First-principles data

Crystal  Space group  Theory  Volume [Å³/atom]
TaWMo2S8  P3m1  LDA  17.4